DFT results

| Crystal | Symmetry | Method | Bulk modulus [GPa] |
|---|---|---|---|
| Al3BP3Sb | Pmm2 | GGA-PBEsol | 86 |